monoclinic ZrO2 (P21/c), Ga on Zr's site next to Ge on Zr's site, charge 0, spin 1/2, about C1 symmetry, nucleus: O with 1 Ga at 1.91 Å and 2 Zr at 2.21 to 2.25 Å, 2.26 Å from the atom with the most spin | PBEsol on HSE06 geometries (remark: a lower, rearranged state exists) | isotropic ¹⁷O HFCC -46.7 MHz | ¹⁷O dipolar hyperfine coupling T (A∥ = a_iso + 2T) -59.4 MHz | ¹⁷O quadrupole coupling constant -4.34 MHz | net spin within the atom's Voronoi cell 0.382 electrons
pristine Cu2O(111), surface Cu atom (bonded to O, and to Cl of the adsorbate; 0.7 Å below the adsorbate-free surface's top heavy atom; Cu-O 1.89 Å, Cu-adsorbate Cl 2.24 Å) beside reacted SiCl4 (split into Cl3Si (on Cu and O) and Cl (on Cu)), adsorbed at an areal density of 0.81/nm² | r2SCAN on r2SCAN+rVV10 geometries (remark: another termination may be more stable; the surface is metastable, as it has a lower form; includes a rearrangement of the slab; other products may be lower) | initial-state Bader charge of Cu (no core hole) 0.49 e | Bader charge of Cu with the core hole (hole charge included) 1.04 e
4H-SiC (P63mc), B on Si's site next to Ga on Si's site, 4H polytype, charge -1, spin 1/2, on the hexagonal site of Si and the hexagonal site of Si, about C1 symmetry, nucleus: B with 4 C at 1.67 to 1.82 Å, part of the defect, 1.67 Å from the atom with the most spin | DD-PBE0 on HSE06 geometries | isotropic hyperfine parameter a for ¹¹B -16.3 MHz | A_dip(¹¹B) (A∥ = A_iso + 2A_dip) 1.58 MHz | ¹¹B nuclear quadrupole coupling eQV_zz/h 0.72 MHz | net spin within the atom's Voronoi cell 0.005 electrons
the reaction Ru(acac)2(CO)2* + H* → Ru(acac)(CO)2* + Hacac* on Ru(0001) precovered with 7.5 H per nm², 1.59 nm² cell, Hacac: acetylacetone (enol), acac: acetylacetonate | r2SCAN+rVV10//rev-vdW-DF2 (remark: the same calculation in rev-vdW-DF2 missed its lab check on clean surfaces' barriers; only an estimate, as no saddle converged) | E_act vs. separately adsorbed reactants 1.63 eV
surface reaction HCl(a) → Cl(a) + H(a) over Al-terminated Al3Ti(110) precovered by Cl at 11.4 per nm², 1.4 nm² of surface per periodic cell | r2SCAN+rVV10//rev-vdW-DF2 (remark: not checked against measurements; the surface itself rearranges; the layer rearranges into a lower form than its reference; an adsorbed state may be short-lived; the layer has a lower arrangement that the search missed; may include a further rebuilding of the surface) | surface reaction energy ΔE, each adsorbate in its own cell -0.85 eV
NH4⁺-assisted Si–N cleavage by aqueous HF2⁻ in the Si(CH3)(OH)2-NHSiH3 model of SiCN, explicit solvation by 3 extra waters, 1 molar etchant in preassociated form, associative channel, distinct from the lowest channel identified | ωB97M-V/SMD//B3LYP-D4 (remark: this method missed its lab check; ωB97M-V's Si-N barriers are far below those from measured etch rates) | effective activation Gibbs energy at 25 °C (maximum rise above the lowest preceding minimum, reactants included) 69.0 kJ/mol
O vacancy near the interface of amorphous SiO2 on single-layer MoS2, at a depth of 4.1 Å in amorphous SiO2 from interface 1, 2-fold coordinated by Si | HSE06+D3(BJ) (remark: one site in one model; one charge is only metastable; includes a wider rearrangement of the stack; this method missed its lab check; includes rebonding) | mass-weighted structural difference between the equilibrium geometries in charge states +2 and 0 20.4 amu^½ Å
splitting of adsorbed O2 into 2 adsorbed oxygen atoms on the iridium (111) surface carrying 1.2 cyclopentadienyl groups per square nanometer, 1.61 nm² of surface per periodic cell | r2SCAN+rVV10//rev-vdW-DF2 (remark: the same calculation in rev-vdW-DF2 missed its lab check on clean surfaces' barriers; the clean surface's cell may differ in width) | ETS(covered) − ETS(clean), both relative to the gas phase -0.05 eV
zinc-blende BAs, complex of a substitutional Si impurity at the As site and a vacancy on the B sublattice, charge-state-specific ground-state geometry | DD-r2SCAN (remark: not checked against measurements) | (1-/2-) charge transition level above the VBM 1.03 eV | d(ET − EV)/dp, -1/-2 level -6 meV/GPa | d(EC − ET)/dp, -1/-2 level 0 meV/GPa
amorphous gallium-zinc oxide (5:1 Ga:Zn), Ga atom (bonded to 4 O; to 5 O without the defect; 2.37 Å from the defect) at an O vacancy with one H 3.9 Å away (charge +1; as H on metal; the missing O was bonded to 3 Ga; the metals nearest to the vacant site are Ga at 1.8 Å, Ga at 2.1 Å, Ga at 2.4 Å, Ga at 2.9 Å and Ga at 3.2 Å) | HSE06 on r2SCAN geometries (remark: such values missed their lab check; a learned potential made the glass) | NQCC C_Q for Ga-71 12.2 MHz
Si-O bond breaking by F⁻(aq) in SiO2 modeled as a Si(OH)2F-OSiH3 cluster, 1 extra explicit H2O, etchant concentration 1 mol/L, stepwise via adduct | B3LYP-D4/C-PCM (remark: this method missed its lab check; with so few waters the barrier may be far off) | increase in Gibbs energy at 25 °C across the pair of points setting the barrier in ωB97M-V 57.5 kJ/mol
gaseous SnMe2(NMe2), name: (dimethylamido)dimethyltin | binary-encounter-Bethe (BEB) theory on Hartree-Fock orbitals with an ωB97M-V threshold (remark: this method missed its lab check) | maximum total electron ionization cross section σ_max 18.0 Å²
bixbyite In2O3 (Ia-3), complex of a substitutional Mg impurity at the In site and a substitutional Ti impurity at the In site, charge +1, spin 1/2, on the In site with 6 O at a mean 2.18 Å and the In site with 6 O at a mean 2.19 Å, about C1 symmetry, nucleus: O with 1 Ti at 1.93 Å and 3 In at 2.32 to 2.48 Å, 2.25 Å from the atom with the most spin | HSE06 (remark: a lower, rearranged state exists) | ¹⁷O HFC principal value Aii (lowest in magnitude) 0.00 MHz | ¹⁷O A-tensor eigenvalue of intermediate magnitude -0.95 MHz | principal component of A(¹⁷O) with the largest absolute value -149 MHz | core-polarization contribution to the ¹⁷O isotropic hyperfine coupling constant 43.8 MHz
2×1-reconstructed (100) face of germanium with each row consisting of identically oriented OH–Ge–Ge–H dimers, band of the rock of CH3 bonded to N (mixed with the N-C stretch of CH2 bonded to C and N; rock of CH3 bonded to C; the higher in wavenumber of 2 such; 3 modes per cell) at the reacting site after the step O-H* + Hf(NEtMe)4 → O-Hf(NEtMe)3* + HNEtMe, cell covering 1.3 square nanometres | r2SCAN+rVV10 (remark: the product may have lower forms) | contribution of the assigned motion to the band 36 %
wurtzite-type Al0.75Y0.25N(0001) capacitor with N-terminated ZrN(111) electrodes at zero bias, 8 cation planes, zigzag-chain alloy, strained NaCl-structure ZrN electrodes, single domain, cation planes numbered from the interface behind the polarization | r2SCAN+rVV10 (remark: not checked against measurements; an electrode reconstructed; an interface reacted) | polar cation–anion off-centring along the film normal in cation layer 7 0.54 Å | polar cation–anion off-centring along the film normal in cation layer 8 0.56 Å
clean Pd(111) surface, surface Pd atom (bonded to 9 Pd, and to O of the adsorbate; 0.1 Å above the adsorbate-free surface's top heavy atom) beside intact adsorbed MoO2Cl2, adsorbed at an areal density of 0.95/nm² | r2SCAN+rVV10 (remark: at best metastable, as a reacted form is lower) | minimum Pd–Pd bond length 2.70 Å | longest Pd–Pd bond 2.90 Å | d(Pd–O_ads) 2.24 Å
amorphous gallium-zinc oxide (1:5 Ga:Zn), Zn atom (bonded to 5 O; to 4 O without the defect; 3.35 Å from the defect) at an O vacancy (charge +2; the missing O was bonded to 4 Zn; nearest metals Zn at 1.6 Å, Zn at 1.9 Å, Zn at 2.2 Å, Zn at 2.5 Å and Zn at 3.1 Å) | LAK on r2SCAN geometries (remark: such values missed their lab check; a learned potential made the glass; includes a lasting rearrangement of the glass; the sign means little, as η is near 1) | ⁶⁷Zn NMR quadrupolar coupling parameter C_Q 20.4 MHz
one adsorbed Mn atom on an Cu(110) substrate | transition-state theory on r2SCAN+rVV10 (remark: this method missed its lab check on barriers; only a scale, as the barrier is under 3 kT) | Γ_hop per path in the easiest direction at 400 °C 1.7e+11 s⁻¹
Ag substituting for Si at the (011) twin boundary in MnP-type NiSi, substituting for Si 2.0 Å from the boundary plane, one solute atom per 0.66 nm² | r²SCAN (remark: not checked against measurements) | segregation energy E_seg (zero: solute substituting in bulk NiSi, negative: bound) 0.09 eV
amorphous indium-gallium oxide (2:1 In:Ga), Ga atom (neighbours O at 1.87, 1.91, 1.96 and 2.24 Å; H at 1.64 Å; nearest metal Ga at 2.81 Å; 1.64 Å from the defect) at an O vacancy holding one H (charge +1; as H on metal; the missing O was bonded to 2 In and 2 Ga; nearest metals Ga at 1.8 Å, In at 2.2 Å, Ga at 2.3 Å, In at 2.4 Å and Ga at 3.4 Å) | HSE06 on r2SCAN geometries (remark: such values missed their lab check; a learned potential made the glass; the structure isn't a minimum in HSE06; the sign means little, as η is near 1) | NQCC C_Q for Ga-71 19.1 MHz | electric-field-gradient (EFG) asymmetry η 1
an O vacancy near the interface of HfO2 on GaN(0001), 3.7 Å into the amorphous HfO2 from interface 1, the Ga face, (0001), of GaN against HfO2, at a site bonded to 3 Hf | HISS (remark: one site in one model; one charge is only metastable; the glass itself may hold the carrier; not converged with the cell's size; the same calculation in HSE06 missed its lab check) | (+1/0) charge transition level above the VBM of GaN 4.70 eV
cubic Y2O3 (Ia-3), Zn on Y's site, on the Y site with 6 O neighbours at a mean 2.28 Å, net spin 0 μB at charge -1 and 1 μB at charge -2 | HSE06 (remark: it has rearranged away from the named sites; one charge is never the lowest (negative U); such energies were too low in their lab check) | vertical optical transition energy for electron ionization at q = -2 1.85 eV
a-InGaZnO (In:Ga:Zn = 1:4:1), O atom (bonded to 1 In, 2 Ga and 1 Zn; 2.57 Å from the defect) at an O vacancy (charge 0; the missing O was bonded to 1 In, 2 Ga and 1 Zn; nearest metals Ga at 1.5 Å, Zn at 1.7 Å, Ga at 2.3 Å, In at 2.3 Å and Ga at 3.5 Å) | LAK on r2SCAN geometries (remark: such values missed their lab check; a learned potential made the glass) | ¹⁷O NMR quadrupolar coupling parameter C_Q -2.87 MHz
a-InGaZnO (In:Ga:Zn = 3:2:1), In atom (bonded to 6 O; 2.59 Å from the defect) at interstitial H (charge +1; as a hydroxyl; nearest metals In at 2.6 Å, In at 2.6 Å, Ga at 2.6 Å, Ga at 2.7 Å and In at 3.0 Å) | r²SCAN (remark: such values missed their lab check, which had only other elements; a learned potential made the glass; the sign means little, as η is near 1) | ¹¹⁵In quadrupole coupling C_Q (eQV_zz/h) -103 MHz | electric-field-gradient (EFG) asymmetry η 0.94
one Al adatom at the triangular-microfaceted B step of the Ag(111) surface | r2SCAN+rVV10 (remark: this method missed its lab check on barriers; the adatom is metastable, as it's lower once it enters or rearranges the surface) | Ea for hopping on the upper terrace 0.038 eV | migration barrier along the step bottom, by hopping 0.279 eV | Ea for step descent by hopping (initial state at the upper step edge) 0.429 eV | ES barrier for descent by hopping, E_saddle(step) − E_saddle(terrace) 0.381 eV | exchange barrier for interlayer transport down the step, measured from the upper-edge site 0.001 eV | step-edge (Ehrlich–Schwoebel) barrier for interlayer exchange, descent saddle minus terrace saddle -0.046 eV
the aqueous conversion of [SbBr(OH)2(H2O)] (seesaw, singlet) to [SbBr(OH)2(H2O)2] (square pyramidal, singlet), balanced by liquid water | PBE0-D3(BJ)/SMD//B3LYP-D4 with no outer waters (remark: not checked against measurements) | ΔG° at 25 °C 11.3 kJ/mol
isolated Pt adatom on a 1T-HfS2 monolayer | PBEsol (remark: the same calculation in r2SCAN+rVV10 missed its lab check on barriers) | ΔE_hop, easy direction 0.666 eV
amorphous InGaZnO4, In atom (bonded to 5 O and 1 H; to 6 O without the defect; 2.25 Å from the defect) at an O vacancy with one H 3.4 Å away (charge -1; as H on metal; the missing O was bonded to 3 In and 1 Ga; the metals nearest to the vacant site are Ga at 1.5 Å, Zn at 1.9 Å, Ga at 2.2 Å, Zn at 3.2 Å and Ga at 3.3 Å) | LAK on r2SCAN geometries (remark: such values missed their lab check, which had only other elements; a learned potential made the glass; metals trap two of the electrons, and in HSE06 such forms are almost never as stable as charge +1) | ¹¹⁵In quadrupole coupling C_Q (eQV_zz/h) 84 MHz
the second transition state in the aqueous cleavage of the Si-O bond of Si(C6H5)(OH)2-OSiH3 (a cluster model of a low-k film or a silane's monolayer) by OH⁻, 3 further explicit waters, etchant at 1 mol/L, associative path; at this point: Si-O breaks | ωB97M-V/SMD//B3LYP-D4 | Wiberg bond index of the Si–O bond to the leaving group 0.22 | net atomic charge of the silicon centre from intrinsic atomic orbitals 1.78 e | charge of the departing O atom in the intrinsic atomic orbital basis -1.05 e
Al0.75Sc0.25N in the flat-layer P6_3/mmc-type hexagonal structure (planarity imposed), cation sites 6.25% occupied by Hf and 2.08% vacant for charge neutrality, epitaxially strained to the (0001) plane of the wurtzite phase at 0% biaxial strain, single Al32Sc12Hf3N48 SQS | HSE06 on r2SCAN+rVV10 geometries (remark: not checked against measurements) | ΔE vs. wurtzite film 196.5 meV per formula unit
alpha-Ga2O3 (R-3c), Zn on Ga's site, charge -1 | HSE06 (partly with r2SCAN force constants) + T-matrix (remark: not checked against measurements; the defect's scattering is probably a little low; a charged defect's resonance can depend on the cell's size) | lowest phonon resonance frequency (sharp or broad resonance) in the scattering phase shifts 4.0 THz
substitutional carbon (C_Al) near the interface in an amorphous Al2O3-on-InGa3Zn2O8 stack, both layers amorphous, 0.6 Å into the amorphous InGa3Zn2O8 from interface 1, at a site bonded to 5 O, Fermi level at the VBM of amorphous InGa3Zn2O8, against graphite and fcc Al | HSE06 (remark: one site in one model; not converged with the cell's size; a hybrid's energy for a metal is a doubtful reference; not checked against measurements) | E_f (q = +1) 3.01 eV